formula; symmetry; functional; remark; result
N6 Ta5 W1; Cm; PBEsol; -; energy of formation -1.13 eV/atom
Al1 In1 O3; R32; r2SCAN; doubtful; hole mass (harmonic mean over directions) 1.843 m_e